We ran r²SCAN on tetragonal CoLaGeN in P4/nmm and found that its density of states within about 0.4 eV of the Fermi level is 0.436 states/eV per atom.